DFT results

With r²SCAN, we obtain for Zr4TaGe3 [I4/mcm] a calculated bandgap of 0.00 eV.

Calculations on Na8La10N2S17 [Cm] with HSE06 yield a calculated bandgap of 1.84 eV.